Relaxed structures from a DFT study of N2O adsorbed on chlorinated monoclinic HfO2(-111), with 2.3 terminal Cl and 6.9 bridging Cl per nm²

They can include metastable forms and reference structures, such as a clean host or a free molecule. Learned potentials proposed many of the starting structures, and made any amorphous part.

A slab (Cl24Hf36N2O61), relaxed in r2SCAN+rVV10 with the first 42 atoms held:
123
Lattice="11.8704 0 0 -4.9449 11.0328 0 0 0 28" pbc="T T F"
Cl 4.511 2.11 5
Cl -1.092 5.788 5.001
Cl 5.171 9.465 5
Cl -0.351 2.509 5.469
Cl 5.913 6.187 5.468
Cl 0.31 9.863 5.469
Cl 7.944 3.608 5.684
Cl 2.34 7.286 5.684
Cl -3.265 10.963 5.684
Cl 7.888 0.628 5.99
Cl 2.283 4.305 5.99
Cl -3.322 7.982 5.99
O 10.39 0.469 7.192
Hf 9.594 2.335 7.177
O 4.785 4.146 7.191
Hf 3.989 6.012 7.177
O -0.821 7.824 7.192
Hf -1.616 9.69 7.177
Hf 3.752 2.41 7.281
Hf -1.853 6.087 7.281
Hf 4.412 9.765 7.281
O 4.139 0.48 7.472
O -1.466 4.158 7.473
O 4.799 7.835 7.473
Hf 6.124 0.074 7.667
Hf 0.519 3.752 7.667
Hf 6.784 7.429 7.666
O 1.78 2.051 7.759
O 8.045 5.729 7.76
O 2.44 9.406 7.759
Hf 0.452 0.42 7.875
Hf 6.717 4.098 7.874
Hf 1.112 7.775 7.874
O 5.896 2.092 8.122
O 0.29 5.77 8.122
O 6.556 9.447 8.122
O -0.585 2.196 8.509
O 5.681 5.873 8.509
O 0.076 9.551 8.509
O 8.383 2.891 8.671
O 2.777 6.569 8.671
O -2.828 10.246 8.671
O 3.76 2.921 9.389
O -1.845 6.599 9.388
O 4.419 10.276 9.388
O 6.624 0.19 9.748
O 1.019 3.868 9.747
O 7.283 7.545 9.747
O 0.229 0.289 9.985
O 6.494 3.966 9.985
O 0.89 7.644 9.986
Hf 5.439 2.032 10.283
Hf -0.167 5.71 10.284
Hf 6.098 9.387 10.283
O 4.192 0.409 10.45
O -1.413 4.087 10.45
O 4.851 7.764 10.451
Hf -0.273 2.315 10.623
Hf 5.992 5.993 10.622
Hf 0.387 9.671 10.623
Hf 8.528 3.478 10.666
Hf 2.922 7.154 10.668
Hf -2.682 10.833 10.667
O 9.672 1.692 10.829
O 4.067 5.368 10.829
O -1.538 9.047 10.829
Hf 8.43 0.061 10.981
Hf 2.823 3.739 10.981
Hf -2.781 7.417 10.981
O 1.754 1.82 11.295
O 8.02 5.498 11.295
O 2.413 9.175 11.297
O 7.239 1.909 11.515
O 1.633 5.585 11.518
O -3.972 9.264 11.514
O 4.495 2.839 11.885
O -1.108 6.521 11.884
O 5.157 10.198 11.882
O -0.122 2.906 12.642
O 6.142 6.583 12.642
O 0.535 10.262 12.644
O 8.846 3.587 12.75
O 3.238 7.262 12.751
O -2.365 10.943 12.751
O 7.976 0.002 13.144
O 2.371 3.677 13.146
O -3.235 7.356 13.145
Hf 1.546 1.677 13.413
Hf 7.813 5.356 13.411
Hf 2.206 9.033 13.414
O 0.206 0.059 13.504
O 6.473 3.739 13.501
O 0.867 7.413 13.509
Hf 7.733 2.024 13.569
Hf 2.126 5.699 13.572
Hf -3.48 9.378 13.568
O 9.717 1.623 13.808
O 4.111 5.298 13.81
O -1.495 8.979 13.81
Hf 4.501 3.366 13.987
Hf -1.106 7.048 13.993
Hf 5.159 10.725 13.991
O 3.459 1.628 14.127
Hf -1.353 3.444 14.138
O -2.141 5.307 14.114
Hf 4.911 7.12 14.135
O 4.123 8.984 14.111
Hf -0.693 10.798 14.142
Cl 5.988 1.473 15.256
Cl 0.38 5.145 15.268
Cl 6.642 8.819 15.262
Cl 0.315 2.168 15.607
Cl 6.578 5.843 15.605
Cl 0.975 9.528 15.608
Cl 8.591 3.26 15.809
Cl 2.984 6.94 15.81
Cl -2.641 10.604 15.802
Cl 3.781 3.675 16.287
Cl -1.822 7.344 16.288
Cl 4.442 11.02 16.285
O 4.482 0.73 17.966
N 3.46 1.139 18.394
N 2.484 1.525 18.798

A slab (Cl24Hf36N2O61), relaxed in r2SCAN+rVV10 with the first 42 atoms held:
123
Lattice="11.8704 0 0 -4.9449 11.0328 0 0 0 28" pbc="T T F"
Cl 4.511 2.11 5
Cl -1.092 5.788 5.001
Cl 5.171 9.465 5
Cl -0.351 2.509 5.469
Cl 5.913 6.187 5.468
Cl 0.31 9.863 5.469
Cl 7.944 3.608 5.684
Cl 2.34 7.286 5.684
Cl -3.265 10.963 5.684
Cl 7.888 0.628 5.99
Cl 2.283 4.305 5.99
Cl -3.322 7.982 5.99
O 10.39 0.469 7.192
Hf 9.594 2.335 7.177
O 4.785 4.146 7.191
Hf 3.989 6.012 7.177
O -0.821 7.824 7.192
Hf -1.616 9.69 7.177
Hf 3.752 2.41 7.281
Hf -1.853 6.087 7.281
Hf 4.412 9.765 7.281
O 4.139 0.48 7.472
O -1.466 4.158 7.473
O 4.799 7.835 7.473
Hf 6.124 0.074 7.667
Hf 0.519 3.752 7.667
Hf 6.784 7.429 7.666
O 1.78 2.051 7.759
O 8.045 5.729 7.76
O 2.44 9.406 7.759
Hf 0.452 0.42 7.875
Hf 6.717 4.098 7.874
Hf 1.112 7.775 7.874
O 5.896 2.092 8.122
O 0.29 5.77 8.122
O 6.556 9.447 8.122
O -0.585 2.196 8.509
O 5.681 5.873 8.509
O 0.076 9.551 8.509
O 8.383 2.891 8.671
O 2.777 6.569 8.671
O -2.828 10.246 8.671
O 3.76 2.921 9.388
O -1.846 6.599 9.389
O 4.42 10.276 9.388
O 6.624 0.19 9.748
O 1.019 3.868 9.747
O 7.283 7.545 9.748
O 0.229 0.289 9.986
O 6.495 3.967 9.985
O 0.89 7.644 9.986
Hf 5.439 2.032 10.283
Hf -0.168 5.711 10.284
Hf 6.099 9.387 10.284
O 4.192 0.409 10.451
O -1.413 4.087 10.45
O 4.851 7.764 10.451
Hf -0.273 2.315 10.623
Hf 5.992 5.993 10.623
Hf 0.387 9.671 10.623
Hf 8.528 3.478 10.666
Hf 2.922 7.154 10.667
Hf -2.683 10.832 10.668
O 9.672 1.692 10.829
O 4.066 5.368 10.829
O -1.538 9.047 10.828
Hf 8.43 0.061 10.98
Hf 2.823 3.738 10.981
Hf -2.781 7.417 10.982
O 1.755 1.819 11.296
O 8.02 5.498 11.295
O 2.414 9.175 11.296
O 7.239 1.91 11.513
O 1.632 5.585 11.517
O -3.972 9.263 11.516
O 4.497 2.841 11.884
O -1.109 6.521 11.884
O 5.157 10.197 11.883
O -0.122 2.906 12.643
O 6.141 6.582 12.643
O 0.535 10.259 12.644
O 8.847 3.588 12.748
O 3.238 7.261 12.751
O -2.366 10.941 12.751
O 7.976 0.002 13.142
O 2.371 3.677 13.147
O -3.237 7.356 13.147
Hf 1.547 1.676 13.414
Hf 7.813 5.356 13.413
Hf 2.205 9.033 13.412
O 0.205 0.058 13.505
O 6.473 3.737 13.503
O 0.867 7.412 13.509
Hf 7.736 2.024 13.565
Hf 2.125 5.699 13.572
Hf -3.48 9.377 13.574
O 9.719 1.623 13.806
O 4.109 5.299 13.812
O -1.495 8.976 13.806
Hf 4.501 3.368 13.986
Hf -1.106 7.047 13.994
Hf 5.158 10.724 13.99
O 3.463 1.628 14.12
Hf -1.353 3.443 14.138
O -2.14 5.306 14.114
Hf 4.911 7.12 14.137
O 4.121 8.983 14.112
Hf -0.696 10.796 14.142
Cl 5.992 1.464 15.248
Cl 0.381 5.144 15.269
Cl 6.639 8.823 15.267
Cl 0.312 2.165 15.608
Cl 6.579 5.845 15.606
Cl 0.974 9.522 15.607
Cl 8.587 3.259 15.807
Cl 2.986 6.935 15.813
Cl -2.633 10.608 15.802
Cl 3.797 3.662 16.292
Cl -1.824 7.344 16.287
Cl 4.427 11.022 16.283
O 4.589 0.657 18.038
N 5.357 1.486 18.383
N 6.093 2.275 18.701
